{"compound": "AlCuIrMg", "space_group": "F-43m", "method": "DFT (PBEsol)", "lowest zone-centre optic mode frequency (negative when imaginary) [cm-1]": 125.6, "electron-phonon interaction constant lambda": 0.267, "mean free path of electrons at room temperature [nm]": 16.73}
{"compound": "Hf2Cr3Pt", "space_group": "R-3m", "method": "PET-OMat-S (machine-learned potential)", "lowest zone-centre optic mode frequency (negative when imaginary) [cm-1]": 100.0}
{"compound": "Ca6Se3O2", "space_group": "C2/m", "method": "HSE06 hybrid DFT", "V/N [Å^3/atom]": 22.8}
{"compound": "In2GaB2N5", "space_group": "Cm", "method": "r2SCAN meta-GGA", "electron band mass [mₑ]": 0.22}
{"compound": "Pb2CdS3", "space_group": "Immm", "system": "-1.6% biaxial strain in the (001) plane", "method": "DFT (PBEsol)", "lowest zone-centre optic mode frequency (negative when imaginary) [cm-1]": 35.31}
{"compound": "CaIrCoSi2", "space_group": "I-4m2", "method": "r2SCAN meta-GGA", "V/N [Å^3/atom]": 15.8}
{"compound": "Pd3ZrB", "space_group": "Pm-3m", "method": "rSCAN", "V/N [Å^3/atom]": 15.1}
{"compound": "CaLi4N2", "space_group": "I4_1/amd", "method": "vdW-DF2", "electron band mass [mₑ]": 0.33}
{"compound": "Al3GaIn2P6", "space_group": "P31m", "method": "DFT (PBEsol)", "hole effective mass (harmonic mean over directions) [mₑ]": 0.302, "G_VRH [GPa]": 40.42, "isotropic Young's modulus in the Voigt–Reuss–Hill (VRH) scheme [GPa]": 103.7, "c11 [GPa]": 138.5, "c12 [GPa]": 56.18}
{"compound": "Ga2Sc4CN", "space_group": "P-3m1", "method": "AM05", "density of electronic states g(E) within roughly 0.2 eV on either side of the Fermi level [states/eV per atom]": 0.489}
{"compound": "SnHgSe", "space_group": "P3m1", "method": "HSE06 hybrid DFT", "V/N [Å^3/atom]": 29.9}
{"compound": "BaSrLa4Cd2O10", "space_group": "I422", "method": "HISS", "calculated minimum vertical band gap [eV]": 5.121}
{"compound": "Pt8Co", "space_group": "I4/mmm", "method": "HSEsol", "calculated VBM–CBM gap [eV]": 0.00}
{"compound": "magnesium metagermanate", "space_group": "P2_1/m", "system": "+3.6% biaxial strain in the (001) plane, other dimensions held", "method": "r2SCAN+D3(BJ)", "total energy per atom referenced to zero strain [meV/atom]": 27.49, "mean in-plane stress σ∥ (positive = tensile) [GPa]": 9.534}
{"compound": "Li2ThSnSe4", "space_group": "P2/m", "system": "-1% biaxial strain in the (001) plane", "method": "DFT (PBEsol)", "lowest zone-centre optic mode frequency (negative when imaginary) [cm-1]": 37.40}
{"compound": "BiLi2NaI6", "space_group": "R3", "method": "DFT (PBEsol)", "hole effective mass (harmonic mean over directions) [mₑ]": 1.201, "G_VRH [GPa]": 7.56, "isotropic Young's modulus in the Voigt–Reuss–Hill (VRH) scheme [GPa]": 19.81, "c11 [GPa]": 27.61, "c12 [GPa]": 12.96}